First-principles data

Task: estimate the r²SCAN + harmonic transition-state theory result for B migration by the interstitial mechanism in Ti2N (P42/mnm) (in the fastest direction, along [001]) (remark: not checked against measurements; one saddle of the network is mostly a move of host atoms, with an assumed prefactor).
Answer: log10 of the diffusion coefficient in m²/s at 100 °C -14.0, log10 of the diffusion coefficient in m²/s at 400 °C -11.0, log10 of the diffusion coefficient in m²/s at 800 °C -9.6, activation energy for diffusion from the Arrhenius slope at 400 °C 0.49 eV and log₁₀[D₀/(m² s⁻¹)] at 400 °C -7.3

Task: estimate the r²SCAN+rVV10 + harmonic transition-state theory on rescaled r²SCAN geometries and vibrations result for Br migration by the interstitial mechanism in Ru2Al3 (I4/mmm) (in the slowest direction, along [001]) (remark: not checked against measurements; the small cell strains the interstitial, raising its energy; the small cell strains the saddle, raising its energy; most of the impurity would be trapped at vacancies, so a measured diffusivity would be lower; reaching this path from the most stable site may cost more).
Answer: log10 of the diffusion coefficient in m²/s at 100 °C -48.9, log10 of the diffusion coefficient in m²/s at 400 °C -29.6, log10 of the diffusion coefficient in m²/s at 800 °C -20.7, activation energy for diffusion from the Arrhenius slope at 400 °C 3.20 eV and log₁₀[D₀/(m² s⁻¹)] at 400 °C -5.6

Task: estimate the PBEsol + harmonic transition-state theory on rescaled r²SCAN geometries and vibrations result for an additional O atom in a-Ta₃₉Al₁₄N₄₇ (mean over cells, no tunneling) (remark: not checked against measurements; a most stable site has a host atom moved to another place, and a lower one may have been missed; a lower path may have been missed; an unconverged hop may be higher; the glass itself settled at a site, which makes this unsure; for H in metallic glasses such barriers are mostly above the measured ones; a learned potential made the glass; may be off by several orders of magnitude).
Answer: log10 of the diffusion coefficient in m²/s at 25 °C -46.2, log10 of the diffusion coefficient in m²/s at 100 °C -38.2 and log10 of the diffusion coefficient in m²/s at 400 °C -24.1

Task: estimate the RPBE + harmonic transition-state theory on rescaled r²SCAN geometries and vibrations result for migration of the phosphorus interstitial in cubic CoSi (P2₁3) (at rest P takes a site of Si and pushes that atom out) (remark: not checked against measurements; the barrier for three-dimensional diffusion is at rougher settings; one hop wasn't confirmed by a DFT saddle, so a barrier may be higher; most of the impurity would be trapped at vacancies, so a measured diffusivity would be lower; reaching this path from the most stable site may cost more).
Answer: log10 of the diffusion coefficient in m²/s at 100 °C -16.1, log10 of the diffusion coefficient in m²/s at 400 °C -12.1, log10 of the diffusion coefficient in m²/s at 800 °C -10.2, activation energy for diffusion from the Arrhenius slope at 400 °C 0.67 eV and log₁₀[D₀/(m² s⁻¹)] at 400 °C -7.1

Task: estimate the r²SCAN + harmonic transition-state theory result for Cl migration by the interstitial mechanism in PtAl2 (Fm-3m) (at rest Cl takes a site of Pt and pushes that atom out) (remark: not checked against measurements; the lowest interstitial has a host atom off its site, which may take a high barrier to reach; in the undisturbed crystal it would dissolve less, bind to vacancies much more strongly and perhaps move faster; an unconverged hop may be higher; reaching this path from the most stable site may cost more).
Answer: log10 of the diffusion coefficient in m²/s at 100 °C -37.5, log10 of the diffusion coefficient in m²/s at 400 °C -24.0, log10 of the diffusion coefficient in m²/s at 800 °C -17.7, activation energy for diffusion from the Arrhenius slope at 400 °C 2.25 eV and log₁₀[D₀/(m² s⁻¹)] at 400 °C -7.1